Computed values

Ru2Al3 (I4/mmm), Zn migration by the vacancy mechanism, on Ru's site, paired with a vacancy of Ru by RPBE on r2SCAN geometries (remark: the same calculation in r2SCAN missed its lab check; an upper bound) -> Ea for diffusion at constant cv 2.70 eV
N on O's site in amorphous Ga-Zn oxide (Ga:Zn = 5:1), at an O site originally bonded to Ga at 1.84 Å, Ga at 1.86 Å, Ga at 2.01 Å by HSE06 (relaxed in HSE06) (remark: a learned potential made the glass; not checked against measurements, and a related check on crystals missed; the RPA puts such levels lower in energy; one site in one model; may include the glass's own relaxation; includes a lasting rearrangement of the glass) -> (-/+) transition level below the conduction band 1.60 eV
gas-phase ion-pair formation e⁻ + SeMe(NiPr2) → Se(NiPr2)⁺ + CH3⁻ + e⁻ by CCSD(T)//ωB97X-D3(BJ) (remark: not checked against measurements) -> thermochemical threshold at 0 K 9.28 eV
surface reaction Si2H6* → SiH3SiH2* + H* over NiSi(111) (Ni/Si termination) at a Me-amd coverage of 1.9 per nm², 1.54 nm² cell, Me-amd: N,N'-dimethylacetamidinate by r2SCAN+rVV10//rev-vdW-DF2 (remark: not checked against measurements; an adsorbed state may be short-lived; the layer rearranges into a higher form than its reference, and a lower one may exist; the search may have missed a lower arrangement of the layer) -> surface reaction energy ΔE, each adsorbate in its own cell -1.16 eV
alpha-quartz silicon dioxide (No. 154), C_Si-V_O associate, spin magnetic moments of 0 and 1 μB in charge states -2 and -3, respectively, metastable in charge state -2 by hybrid DFT (HSE06) (remark: it has rearranged away from the named sites; an unsure charge correction; from an extrapolated curve; such values missed their lab check) -> E_rel (q = -3, from the q = -2 geometry) 4.04 eV
In-Ga-Zn oxide (amorphous, 5:1:3 metal atomic ratio), H atom (neighbours In at 1.95 Å (which has 5 O), In at 2.05 Å (5 O), In at 2.19 Å (5 O); nearest O at 2.69 and 2.87 Å) at an O vacancy holding one H (charge +1; as H on metal; the missing O was bonded to 4 In; nearest metals In at 2.0 Å, In at 2.0 Å, In at 2.3 Å, In at 3.6 Å and In at 3.6 Å) by LAK on r2SCAN geometries (remark: such values missed their lab check, which had only other elements; a learned potential made the glass; the sign means little, as η is near 1) -> ²H QCC (C_Q) -0.034 MHz, EFG asymmetry parameter η 0.98
wurtzite GaN (P63mc), Mn on Ga's site next to P on N's site, charge +2, spin 1, about C3v symmetry, nucleus: Ga with 4 N at 1.94 to 1.98 Å, 4.82 Å from the atom with the most spin by PBEsol on HSE06 geometries -> nuclear quadrupole coupling constant (NQCC) of gallium-69 11.7 MHz, net spin within the atom's Voronoi cell 0.000 electrons
gallium(III) arsenide (No. 216), Mn dopant on the Ga sublattice at the As-core Lomer dislocation (pure edge), Burgers vector 1/2⟨110⟩, line along ⟨110⟩, glide plane (001), core structure: 5/7 ring, one defect per 16.0 Å of line by DFT (r2SCAN) (remark: the crystal between the cell's cores is strongly sheared) -> shortest bond length of Mn at the dislocation core in the -1 charge state 2.57 Å, net atomic charge of Mn at the dislocation core from Löwdin population analysis, charge state -1 1.10 e, Hirshfeld μ(Mn), core site, charge state -1 4.53 μB, distance from the dislocation core center to the most stable site, q = -1 3.2 Å, Voronoi excess volume, before segregation, of its most favourable core site at charge -1 18.9 %
zinc-blende gallium(III) phosphide (No. 216), Cl_P, charge 0, atom: P with 4 Ga at 2.37 to 2.66 Å, 3.7 Å from the defect by PBEsol ΔSCF on r2SCAN geometries (remark: such values missed their lab check, which had only other elements; one k-point can split like atoms by about 0.3 eV) -> P 2p core-electron binding energy shift (ΔCEBE) relative to the pristine lattice -0.11 eV
α-quartz GeO2 (P3121), Al on Ge's site, net spin 2 μB at charge +1 and 1 μB at charge 0, in a metastable form at charge +1 by HISS (remark: this method missed its lab check) -> (0/+) donor level above the valence band 1.08 eV, donor ionization energy (0/+) 5.83 eV
amorphous In-Ga-O with In:Ga = 2:1, O atom (bonded to 2 In and 2 Ga; 3.54 Å from the defect) at two interstitial H from a split H2 (charge 0; as one H on metal and a hydroxyl; the metals nearest to either H are In at 1.8 Å, Ga at 2.6 Å, In at 2.7 Å, In at 2.7 Å and In at 2.8 Å) by LAK on r2SCAN geometries (remark: such values missed their lab check; a learned potential made the glass) -> ¹⁷O NMR quadrupolar coupling parameter C_Q -3.16 MHz
Zn7MgSe8 (No. 216), Ta_i, atomically ordered alloy by DFT (r2SCAN) -> Q_Bader(Ta), q = +5 1.83 e, Q_Bader(Ta), q = +3 1.49 e, Q_Bader(Ta), q = +2 1.22 e, Q_Bader(Ta), q = +1 1.11 e
gaseous HfH(CH3O)(MeCp)(CH3) by ωB97X-D3(BJ) -> electric dipole moment 2.32 D
amorphous Si2N2O slab with 1.7 NH2/nm², 3.4 OH/nm² and 3.4 NH/nm² on its surface, C atom (in CO; bonded to O, and to N and Si of the surface) of reacted CO (turned into CH2NO (with NH2 from the slab, on Si)), θ = 0.85 nm⁻² by PBEsol ΔSCF on r2SCAN+rVV10 geometries (remark: its lab check passed, but had no case like this; one small patch, and a learned potential made the glass; the surface is metastable, as it has a lower form; other products may be lower; less sure, as electrons probably drifted into a level that the hole pulls down) -> C 1s core ionization energy (relative to the vacuum level of the surface with no adsorbate, calibrated using one experimental peak) 292.26 eV
alpha-AlF3 (01-12) slab with one surplus AlF3 formula unit on the surface, reaction Al(CF3COO)3* → Al(CF3COO)3(g) at the added Al atom (originally bonded to 5 F), 1.92 nm^2 surface supercell by RPBE//r2SCAN+rVV10 (remark: not checked against measurements; a state may be metastable) -> etch product desorption energy 1.08 eV
reaction AlCpI2* → AlCpI* + I* on Al/Co-terminated CoAl(110) by harmonic transition-state theory on RPBE//rev-vdW-DF2 (remark: a bond is so stretched that an adsorbate may be little more than its pieces; an adsorbate's ring lies on the surface, and has nearly left its metal; close to its periodic image, so may depend on the cell's size) -> log10(kf/s⁻¹) at 200 °C 8.7, log10(kf/s⁻¹) at 300 °C 9.4, log10(kf/s⁻¹) at 400 °C 9.8
bare tetragonal SrTiO3(001), TiO2-ended, ordered monolayer of the sulfonic acid C18H38O3S (R-SO3H → RSO3* + H*, R = octadecyl, H* on a surface anion) by rev-vdW-DF2 (remark: this kind of calculation missed its lab check) -> molecular areal density of lowest energy per molecule (candidates 2.2, 3.3 and 4.95) 3.30 molecules/nm²
B4 zinc(II) oxide, Fe_i, charge state +3, 5 unpaired electrons, free-carrier scattering neglected, defect concentration 1 × 10²⁰ cm⁻³ by PBEsol (partly with r2SCAN force constants) + T-matrix and Boltzmann transport (remark: the same calculation in r2SCAN missed its lab check on dopants that give free carriers; the defect's scattering is probably a little low; leaves out scattering by the defect's spin or reorientation) -> lattice thermal conductivity perpendicular to the c axis at 300 K 21.1 W/(m K), lattice thermal conductivity along the c axis at 300 K 21.5 W/(m K)
In-Ga-Zn oxide (amorphous, 2:3:1 metal atomic ratio), O atom (neighbours Ga at 1.85 Å (which has 4 O), Ga at 1.91 Å (4 O), In at 2.29 Å (5 O); 1.82 Å from the defect) at an O vacancy (charge +2; the missing O was bonded to 1 In, 2 Ga and 1 Zn; nearest metals Ga at 1.9 Å, Ga at 2.2 Å, Zn at 2.3 Å, In at 2.7 Å and Ga at 3.0 Å) by r2SCAN with a full core hole (remark: such values missed their lab check; a learned potential made the glass) -> O K-edge onset energy relative to that of the same atom in the defect-free cell 0.12 eV, change in oxygen K-edge X-ray absorption centroid energy from that of the same atom without the defect -0.16 eV
t-phase HfO2 (P42/nmc) with 6.25% Er (cation-site basis) and 1.56% compensating O vacancies (O-site basis), film constrained in plane to the (001) net of the polar phase, biaxially strained by -2%, own lowest-energy orientation, alloy modeled by one Hf30Er2O63 SQS by r2SCAN+rVV10 (remark: this method missed its lab check) -> ΔE relative to the polar Pca2_1 film 34.7 meV per formula unit
elementary step MoBr4(ads) + H(ads) → MoBr3(ads) + HBr(ads) on Si-terminated Mo3Si(110) at a precoverage of 14.8 H nm⁻², cell cross-section 1.35 nm^2 by harmonic transition-state theory on optB88-vdW//rev-vdW-DF2 (remark: the same calculation in rev-vdW-DF2 missed its lab check on clean surfaces' barriers; the layer rearranges into a higher form than its reference, and a lower one may exist; an adsorbed state may be short-lived; the barrier may be too high, as the path starts above the reactants' lowest state; may be too fast, as any rise to the separated fragments isn't counted) -> base-10 logarithm of the per-site forward rate constant in s⁻¹ at 200 °C and unit coverages -8.7, base-10 logarithm of the per-site forward rate constant in s⁻¹ at 300 °C and unit coverages -4.8, base-10 logarithm of the per-site forward rate constant in s⁻¹ at 400 °C and unit coverages -2.1
the reaction Ru(chd)(CO)3* → Ru(cyclo[CH2CHCHCHCHCH])(CO)3* + H* on Al-terminated RuAl(100) precovered with 16.1 H per nm², 1.61 nm² cell, chd: 1,3-cyclohexadiene by optB88-vdW//rev-vdW-DF2 (remark: the same calculation in rev-vdW-DF2 missed its lab check on clean surfaces' barriers) -> energy barrier for the surface reaction from the adsorbed initial state 1.24 eV
reaction of [Ru(OH)4(H2O)2] with C6H8O7 in water to give [Ru(C6H5O7)(OH)(H2O)2] and 3 H2O, ligand, in any protonation state: citrate by LC-ωPBE-D3(BJ)/SMD//B3LYP-D4 with no outer waters (remark: not checked against measurements, and ωB97M-V/SMD's mean absolute error on binding constants is 9.3 log units) -> log K value for the reaction at 25 °C 16.9
the reactant complex of the gas-phase protolysis PtCl2(CO)2 + H2O2 → Pt(OOH)Cl(CO)2 + HCl, singlet by ωB97M-V//ωB97X-D3(BJ) (remark: not checked against measurements) -> H_rel (298 K, separated reactants as zero) -29.0 kJ mol⁻¹
CH3-terminated Si(111) (one CH3 per top-layer Si), etch step (*Si)3Si(CH3) + HCl(g) → (*Si)3SiCl + CH4(g) (HCl replacing CH3), supercell cross-section 1.15 nm² by transition-state theory on rev-vdW-DF2//r2SCAN+rVV10 (remark: r2SCAN+rVV10 missed its lab check on barriers; a lower path may exist) -> log₁₀[r(1 Torr, 25 °C)/s⁻¹] for reaction from the gas phase (r per free site) -29.8, log₁₀[r(1 Torr, 250 °C)/s⁻¹] for reaction from the gas phase (r per free site) -15.4, log₁₀[r(1 Torr, 600 °C)/s⁻¹] for reaction from the gas phase (r per free site) -7.7, log10 of the rate constant in s⁻¹ for reaction from the adsorbed state at 25 °C -22.9
Ga interstitial in a-Cu50Zr50, relaxed from the largest voids, site-averaged by RPBE on r2SCAN geometries (remark: not checked against measurements; a learned potential made the glass) -> solution energy referenced to bulk Ga -0.49 eV
β-trisilicon tetranitride, C_Si-Ge_Si associate, charge +1, spin 1/2, about C1 symmetry, nucleus: Si with 4 N at 1.72 to 1.74 Å, 3.34 Å from the atom with the most spin by r2SCAN on HSE06 geometries (remark: the isotropic part lacks core polarization) -> ²⁹Si isotropic hyperfine coupling constant 4.07 MHz, A_dip(²⁹Si) (A∥ = A_iso + 2A_dip) -0.63 MHz
zinc-blende ZnSe (F-43m), N on Se's site next to a vacancy of Se, charge +1, Cs symmetry, local vibrational mode: the 3rd highest of 4, mainly a stretch of Zn-N by DFT (r2SCAN) (remark: the structure may be metastable in r2SCAN) -> mode kinetic energy fraction on the defect N 0.91, mode KE fraction on one Zn (1.99 Å from defect N) 0.06, tilt of the defect N atom's oscillation direction away from ⟨111⟩ 9 deg
Fe monomer on bare NiAl(110) by rev-vdW-DF2 (remark: the same calculation in r2SCAN+rVV10 missed its lab check on metal adatoms) -> adsorption energy referenced to the isolated gas-phase atom (negative if bound) -3.436 eV
bare Rh(111) surface, ordered monolayer of the carboxylic acid C5H10O2 (R-COOH → RCOO* + ½ H2, R = butyl), Γ = 5.36 molecules nm⁻², 1/cell by optB88-vdW on rev-vdW-DF2 geometries (remark: not checked against measurements) -> monolayer formation energy per molecule from the uncoated substrate and the vapor (negative values favorable) -1.33 eV
4H-carborundum (No. 186), Ti_Si-H_i associate, charge-state-specific ground-state geometry by DFT (r2SCAN) (remark: not checked against measurements) -> lowest principal value of the force dipole tensor at defect charge q = -1, Fermi level at the top of the valence band (positive when it dilates the crystal) 10.4 eV, intermediate principal double-force moment of the defect (elastic dipole, positive = expansive), charge -1, Fermi level at the top of the valence band 10.6 eV, highest elastic dipole principal value for the defect with charge -1, Fermi level at the top of the valence band (expansion positive) 12.4 eV
free-standing (101) slab of polar orthorhombic (Pca21) HfO2 with 8 cation layers, top and bottom surfaces each losing 1 O per 36 Å² cell and gaining 2 Cl per O lost, polar direction c by LDA on r2SCAN+rVV10 geometries (remark: not checked against measurements; includes the effect of the field from its faces' net charge; the bare film is only metastable; it may have no barrier to the lower form; only metastable) -> total-energy change per oxygen atom of the bare film replaced by 2 Cl, with uptake of HCl and release of H2O (exothermic if negative) -2.717 eV